First-principles data

When a primary Ga recoil in ordered In₀.₅Ga₀.₅As (CuAu-ordered ZB, 4 As neighbours, 144 atoms, 0 K, E_R = 8.29 eV along [-0.75 1 0.93], 65° from the nearest bond, 2.0 Å impact parameter at the In atom 3.6 Å ahead, single run) is calculated with r2SCAN molecular dynamics, the d_min(Ga–In) reached in the cell is 2.52 angstrom and the In–In distance of closest approach in the simulation cell is 3.53 angstrom.